Computed values

r2SCAN meta-GGA gives Ni5Ag3In4 (P3m1) (ε_[11-20] = +1.5%, uniaxial) a density of states within about 0.4 eV of the Fermi level of 0.580 states/eV per atom and a uniaxial stress, positive in tension of 0.335 GPa.

PBEsol+D3(BJ) predicts that InB7P6As2 (P3m1) ((0001) in-plane biaxial strain of +1.6%) has a density of states within about 0.4 eV of the Fermi level of 0.120 states/eV per atom.